Computed values

Within RPBE, In substituting for Sn (6-fold site) in Sn3N4 [I41/amd] (1 in 12) is found to have a net μ_spin per cell of 0.938 μB and a largest local spin magnetic moment μ_spin of 0.112 μB.